[r2SCAN+rVV10//rev-vdW-DF2] Ru(chd) adsorbed on Al-terminated RuAl(100), chd: 1,3-cyclohexadiene (remark: the same calculation in rev-vdW-DF2 missed its lab check): formation energy (against Ru(s), CH4(g) and H2(g)) = 6.26 eV
[rev-vdW-DF2] HfCp2Me2 adsorbed on bare RuO2(110), coverage 0.85 per nm², intact (remark: at best metastable, as a reacted form is lower in r2SCAN+rVV10): shortest bond from adsorbate C to surface Ru = 2.53 Å
[RPBE//r2SCAN+rVV10] (112̄0) face of alpha-AlF₃, ligand transfer F* + HCl → Cl* + HF, which hands Cl to a top Al atom (originally bonded to 5 F), 1.39 nm² cell (remark: not checked against measurements): adsorption energy before reaction (negative if bound) = -0.25 eV, reaction energy (from the separated reactants to the separated products) = 0.37 eV, reaction energy (from the separated reactants to the adsorbed products, before desorption) = -0.28 eV, desorption energy of the gaseous product = 0.66 eV
[RPBE//rev-vdW-DF2] the reaction RhF* + H* → Rh* + HF* on Rh(111) (remark: the saddle is only one stage's, and another may be higher; DFT didn't follow the whole path): activation barrier from the separately adsorbed reactants = 1.09 eV
[r2SCAN meta-GGA] Si4O5N2 on Si(001), Si dangling bond (backed by three Si, a centre of the Pb family) with added S near the interface, 0.9 Å into the Si from interface 1 (remark: one site in one model; a metastable level in HSE06; a lower structure may be missing; the passivant also bonds to other atoms; a nearby site is lower; a lower state of another sort isn't counted; the same calculation in HSE06 missed its lab check): transition level above valence band of Si (0/-1) = 0.14 eV
[r2SCAN+rVV10] one Fe atom on a free-standing octahedral (1T) PtS₂ monolayer missing one S atom from the upper face and a nearest S atom from the lower face, where it lands: Bader charge of Fe = 0.81 e, Hirshfeld moment of Fe = 3.40 μB, net spin moment = 4 μB, shortest Fe-Pt distance = 2.39 Å
[DD-RSH-CAM] cubic AlAs, Moᵢ center (remark: a lower state may be missing; less sure for a partly filled d or f shell; this method missed its lab check): transition level above valence band (+2/+1) = 0.56 eV, transition level below conduction band (+2/+1) = 1.67 eV, transition level above valence band (+1/0) = 1.13 eV, transition level below conduction band (+1/0) = 1.10 eV
[ωB97M-V//ωB97X-D3(BJ)] gas-phase dissociation RhCp(NMe3)⁺ → Rh(NMe3) + Cp⁺ (remark: not checked against measurements): dissociation energy at 0 K = 6.17 eV
[HISS] alpha-quartz SiO₂ [P3₂21, no. 154], Ga_Si center, net spin 1 μB at charge 0 and 0 μB at charge -1 (remark: the carrier changes its orbital on the way; from an extrapolated curve; such barriers missed their lab check, and real ones can be far lower): classical capture barrier from the configuration-coordinate curves (hole capture at charge -1) = 0.05 eV
[HSE06 hybrid DFT] polar o-Hf₀.₅Zr₀.₅O₂ (Pca2_1) with a cation sublattice that is 12.5% V and 3.12% vacant, the vacancies compensating the V, stress-free, one quasi-random Zr14Hf13V4O64 cell, single domain, axis 1 the long one and 3 along the polarization as counted from fluorite (remark: not checked against measurements; the polar phase is strongly distorted): elastic constant C44 = 64 GPa, elastic constant C55 = 22 GPa, elastic constant C66 = 58 GPa
[ωB97M-V//ωB97X-D3(BJ)] gas-phase dissociative electron attachment e⁻ + SbH2(SMe) → SbH(SMe)⁻ + H (remark: not checked against measurements): thermochemical threshold energy at 0 K = 1.16 eV
[r2SCAN-D4//ωB97X-D3(BJ)] gas-phase dissociative electron attachment e⁻ + BH(NEt2) → BH⁻ + NEt2 (remark: not checked against measurements): thermochemical threshold energy at 0 K = 4.36 eV
[RPBE ΔSCF on r2SCAN+rVV10 geometries] Ru(0001) surface with a 1/4 ML p(2×2) oxygen adlayer in hcp hollow sites, Si atom (in Cl2Si; bonded to 2 Cl, and to O and Ru of the surface) of reacted SiCl4 (split into Cl2Si (on O and Ru) and 2 × Cl (on Ru)), coverage 0.99 per nm² (remark: its lab check passed, but had no case like this; other products may be lower): core-level Si 2p3/2 binding energy (from the Fermi level, calibrated to one measured line) = 100.77 eV
[PBE0-D4//rev-vdW-DF2] sublimation of crystalline HfCl₄ as intact molecules, chain structure, space group P2/c, 2 formula units per primitive cell (remark: the same calculation in rev-vdW-DF2 missed its lab check on differences between like compounds): static sublimation energy (no vibrations) = 91.5 kJ/mol, sublimation enthalpy at 298 K = 86.7 kJ/mol, D4 dispersion part of the static sublimation energy = 64.9 kJ/mol
[scalar-relativistic MP2] pair of neutral H and Br atoms in vacuum, lowest electronic state found, classical scattering by the repulsive part of the potential, by centre-of-mass energy (remark: not checked against measurements): momentum-transfer cross section (at 100 eV) = 0.919 Å², momentum-transfer cross section (at 300 eV) = 0.404 Å², momentum-transfer cross section (at 1000 eV) = 0.141 Å², momentum-transfer cross section (at 3000 eV) = 0.0450 Å²
[transition-state theory on optB88-vdW//r2SCAN+rVV10] amorphous HfO2 with 6.7 OH per nm², MoO2Cl2 adsorbed on a full inhibitor layer of trimethoxy(propyl)silane (bound by Si(nPr)(OMe)3 + H* → SiC5H13O2* + CH4O; 2.5 per nm²), less one molecule per cell,, 1.19 nm² cell (remark: not checked against measurements; one patch of a glass that a learned potential made; with estimated vibrations): Arrhenius activation energy of molecular desorption (400 °C) = 1.56 eV, log10 of the rate constant of molecular desorption in s⁻¹ (250 °C) = 2.1, log10 of the rate constant of molecular desorption in s⁻¹ (400 °C) = 5.5, log10 of the rate constant of molecular desorption in s⁻¹ (550 °C) = 7.6